First-principles data

CdZn3K4O6 (P1, triclinic)
functional: HSE06 hybrid DFT
remark: doubtful: it includes the strain energy of another functional's geometry
energy relative to the composition-weighted average of K2Cd2O3 and K2Zn2O3 in their P21/c forms: 3.006 meV per atom